Simulation summary

Crystal & Space group & Case & Method & Calculated occupied-unoccupied gap [eV] \\
\hline
Sn$_{3}$TiS$_{4}$Se$_{4}$ & Pm, monoclinic & - & DFT (LDA) & 0.000 \\
HfSiC2 & P-4m2 & Ga substituting for Si, 1 in 8 & DFT-r2SCAN & 0.000 \\
PdPtTe$_{2}$Se$_{2}$ & Pc, monoclinic & neutral missing Pt atom, 24-atom supercell & DFT-HSE06 & 0.000 \\
Ba$_{4}$SiGe & R-3m, rhombohedral & - & DFT-HSE06 & 0.339 \\